DFT results

| compound | space group | system | method | remark | result |
|---|---|---|---|---|---|
| Zr4O | R-3, #148 | - | LDA | - | density of states within about 0.4 eV of the Fermi energy 0.721 states/eV per atom |
| NaMgSb | P4/nmm | (100) surface, 11.5 Å film | r2SCAN+D4 | doubtful: it includes the strain energy of another functional's geometry | surface energy σ 0.60 J/m^2 |